First-principles data

[HSE06] Sc3MoN4 (I-43m, cubic): theoretical minimum direct band gap = 1.58 eV, theoretical band gap with SOC = 1.57 eV
[HSE06] LiGeSbSe3 (P1, triclinic): theoretical minimum direct band gap = 0.64 eV, theoretical band gap with SOC = 0.60 eV